Calculated properties

Al3Ga2InSb6 in P31m, (10-10) surface plane, 6.7 Å film by PBE => mean distance to the nearest neighbour 2.688 Å, distance between the film's outermost nuclei 5.173 Å, shortest distance between two atoms 2.646 Å
Al2GeSiO7 in Cm, (010) surface plane, 11.8 Å film by PBE => ionization energy 7.09 eV
Ta2O5 in Cmmm, (010) surface plane, 19.7 Å film by BLYP => ionization energy 5.16 eV
AlGa2N2Sb in Cm by r2SCAN => density of states within about 0.4 eV of the Fermi level 0.141 states/eV per atom
FeB-type NiY, (010) surface plane, 6.1 Å film by PBE => density of states within about 0.2 eV of the Fermi level 0.658 states/eV per atom
HfSi3O8 in C2, N substituting for O (site 1 of 4), 1 in 16 by PBE+rVV10L => calculated widest gap near the Fermi level 3.364 eV, calculated gap between filled and empty levels 0.733 eV
Si3CGe2 in P3m1, (11-20) surface plane, 7.3 Å film by PBEsol => mean distance to the nearest neighbour 2.142 Å, distance between the film's outermost nuclei 6.840 Å, shortest distance between two atoms 1.822 Å
KRb3Cs2Br6 in Cmmm by PBE (remark: doubtful) => hole mass (harmonic mean over directions) 1.345 m_e
SnGeS2 in Pmc21 by rev-vdW-DF2 (remark: doubtful: it includes the strain energy of another functional's geometry) => formation energy -0.48 eV/atom
C, 2D sheet by PBEsol+D3 => work function 4.31 eV
Bi3SbTe6 in Cm, 2D sheet, 2 layers by PBEsol+D3 => ionization energy 4.94 eV
SnSi2Ge3 in P3m1, P-on-Ge substitution (PGe) (next to 1 Ge and 3 Sn), 1 in 12 by PET-MAD-S 1.6 (machine-learned potential) => substitution energy -0.16 eV
Fe3OsB4 in Pm by PBE => density of states within about 0.4 eV of the Fermi level 0.723 states/eV per atom, spin polarisation near the Fermi level -52.60 %, largest spin moment on one atom 1.657 μB
ZrGeTe in P4/nmm by LDA => calculated gap between filled and empty levels 0.000 eV
orthorhombic GeSe, 2D sheet, 2 layers by rev-vdW-DF2 => mean distance to the nearest neighbour 2.559 Å, height between the outermost atoms 8.145 Å, mean spacing of the layers 5.548 Å
ZrHfS2Se2 in Pm, Br-on-Se substitution (BrSe) (next to 2 Hf and 1 Zr), 1 in 8 by r2SCAN+rVV10 => calculated widest gap near the Fermi level 0.897 eV, calculated gap between filled and empty levels 0.000 eV